According to r2SCAN+rVV10, Im-3m Mo(111) on R-3c Ti2O3(0001) has a work of separation per unit area of 2.79 J/m2, a smallest cross-interface atomic separation of 2.15 Å and a Φ(Mo) − Φ(Ti₂O₃) of 0.483 eV.

At the r2SCAN+rVV10 with HSE06 band edges level, cubic CdSe(110)/BeO(112̄0) shows a barrier height for holes going from CdSe to BeO of 2.43 eV and a barrier height for electrons going from BeO to CdSe of -5.77 eV.

At the r2SCAN+rVV10 level, Sr₃SiO(001)/SrTiO₃(110) shows a work of separation per unit area of 1.09 J/m2, a smallest cross-interface atomic separation of 2.47 Å and an interfacial dipole of -1.83 eV.

According to r2SCAN+rVV10 with HSE06 band edges, K₂SiF₆(110)/SiC(110) [F4̄3m] has a barrier height for holes going from K₂SiF₆ to SiC of -5.56 eV and a barrier height for electrons going from SiC to K₂SiF₆ of 2.41 eV.

At the r2SCAN+rVV10 level, PdTe(101̄0)/Ba₂ZnSb₂(010) shows a smallest cross-interface atomic separation of 2.93 Å and an interfacial dipole of 2.25 eV.

At the r2SCAN+rVV10 level, monolayer Bi₂Se₃/Au(110) shows an unrelaxed work of separation W_sep of 0.803 J/m2, a height of the monolayer above the substrate surface of 2.35 Å, a WF of the contact of 5.02 eV and a vacuum level change (sheet-covered minus bare surface) of -0.338 eV.

According to r2SCAN+rVV10 with HSE06 band edges, a MoTe₂/PtSTe van der Waals heterostructure (remark: this method failed a lab check: barrier for holes) has a barrier height for holes going from PtSTe to MoTe₂ of 0.0988 eV.

At the r2SCAN+rVV10 level, MoSTe on BiITe shows an interlayer binding energy of 14.3 meV/Å², a vdW gap width of 3.84 Å and an interfacial dipole of -0.0781 eV.

At the r2SCAN+rVV10 level, Zr₃Al₃C₅(0001)/SrZnO₂(100), coincidence cell 2 (remark: this method failed a lab check: work of separation) shows a work of separation per unit area of 1.63 J/m2.

At the HSE06 + SOC level, the junction between ZnSTe (31.25% Te) and HgZnS (12.5% Hg) on a (001) GaAs substrate shows a barrier height for electrons going from ZnS₀.₆₈₇₅Te₀.₃₁₂₅ to Hg₀.₁₂₅Zn₀.₈₇₅S of -0.259 eV, a barrier height for holes going from ZnS₀.₆₈₇₅Te₀.₃₁₂₅ to Hg₀.₁₂₅Zn₀.₈₇₅S of 0.712 eV, a theoretical energy gap of ZnS₀.₆₈₇₅Te₀.₃₁₂₅ of 2.03 eV and a theoretical energy gap of Hg₀.₁₂₅Zn₀.₈₇₅S of 2.49 eV.

According to r2SCAN+rVV10, In(101)/ThIr₅(101̄0), coincidence cell 2 has a work of separation per unit area of 2.67 J/m2, a smallest cross-interface atomic separation of 2.67 Å and a Φ(In) − Φ(ThIr₅) of -1.62 eV.

At the HSE06 + SOC level, the junction between GaAsSb (62.5% Sb) and GaAsSb (37.5% Sb) on a (001) AlP₀.₃₇₅Sb₀.₆₂₅ substrate shows a barrier height for electrons going from GaAs₀.₃₇₅Sb₀.₆₂₅ to GaAs₀.₆₂₅Sb₀.₃₇₅ of -0.158 eV, a barrier height for holes going from GaAs₀.₃₇₅Sb₀.₆₂₅ to GaAs₀.₆₂₅Sb₀.₃₇₅ of 0.126 eV, a theoretical energy gap of GaAs₀.₃₇₅Sb₀.₆₂₅ of 0.636 eV and a theoretical energy gap of GaAs₀.₆₂₅Sb₀.₃₇₅ of 0.604 eV.

At the dielectric-dependent PBE0 level, a-P₀.₉Al₀.₁O₂.₄/4H-SiC (remark: a learned potential made the glass) shows a theoretical insulator band gap of 9.35 eV.

According to r2SCAN+rVV10, PbF₂(111)/ThOTe(001) has a work of separation per unit area of 0.553 J/m2, a smallest cross-interface atomic separation of 2.18 Å and an interfacial dipole of -0.741 eV.

At the r2SCAN+rVV10 with HSE06 band edges level, a film of Cr₃Si(111) on ZrS₂(0001) (remark: this method failed a lab check: a barrier's change between two metals on one substrate) shows an n-SBH of 0.239 eV and a p-SBH of 1.43 eV.

At the r2SCAN+rVV10 with HSE06 band edges level, PbS(100)/P(010) shows a barrier height for holes going from PbS to P of 0.0995 eV and a barrier height for electrons going from P to PbS of 0.150 eV.

According to DFT (r2SCAN), the CdSe(101̄0)–Be interface has a specific interfacial energy of 1.28 J/m2.

According to HSE06 + SOC, Al0.75Ga0.25As/Al0.5625Ga0.4375As0.75P0.25 on Al0.25Ga0.75As(001) has a barrier height for electrons going from Al₀.₇₅Ga₀.₂₅As to Al₀.₅₆₂₅Ga₀.₄₃₇₅As₀.₇₅P₀.₂₅ of -0.0309 eV, a barrier height for holes going from Al₀.₇₅Ga₀.₂₅As to Al₀.₅₆₂₅Ga₀.₄₃₇₅As₀.₇₅P₀.₂₅ of -0.0375 eV, a theoretical energy gap of Al₀.₇₅Ga₀.₂₅As of 1.97 eV and a theoretical energy gap of Al₀.₅₆₂₅Ga₀.₄₃₇₅As₀.₇₅P₀.₂₅ of 1.90 eV.

At the r2SCAN+rVV10 level, RbNdO₂(101̄4)/GaAs(111)B, coincidence cell 2 shows a work of separation per unit area of 1.09 J/m2, a smallest cross-interface atomic separation of 1.82 Å and an interfacial dipole of -2.33 eV.

At the r2SCAN+rVV10 with HSE06 band edges level, BeS(111)B/MoSe₂(0001) shows a barrier height for holes going from BeS to MoSe₂ of -0.143 eV and a barrier height for electrons going from MoSe₂ to BeS of 2.53 eV.

At the DFT (PBEsol) level, hexagonal SrAu₂Zn₃ [#191] shows a bulk modulus of 85 GPa.

At the r2SCAN+rVV10 level, a TiN(001)/Ta₂C(0001) (anti-CdI2 structure) stack shows an interface separation energy of 2.98 J/m2, a work of adhesion Wad (at most 2γ_metal) of 2.98 J/m2, a contact angle of 47.7 degrees and an interfacial spacing d of 2.21 Å.

According to r2SCAN+rVV10, PrPt₂(111)/TaO₂(100) has a work of separation per unit area of 2.45 J/m2, a smallest cross-interface atomic separation of 2.33 Å and a Φ(PrPt₂) − Φ(TaO₂) of -0.834 eV.

According to r2SCAN+rVV10 with HSE06 band edges, MoS2 on PtTe2 (remark: this method failed a lab check: barrier for holes) has a barrier height for holes going from PtTe₂ to MoS₂ of 1.61 eV.